DFT results

| Compound | Space group | Theory | Result |
|---|---|---|---|
| Sr6MnO8 | No. 225 | DFT (r2SCAN) | bulk modulus B_0 98 GPa |
| La6WO12 | No. 148 | r2SCAN, for its lowest face | surface energy 0.70 J/m2; ionisation potential (IP) of the facet 5.53 eV |
| Hf5TiN6 | C2/m | DFT (r2SCAN) | shear modulus 169 GPa; E-modulus 421 GPa |
| Cd2OS | I-42d | a fit to the RPA's screening (on r2SCAN's bands) | reciprocal screening length 1.25 Å⁻¹ |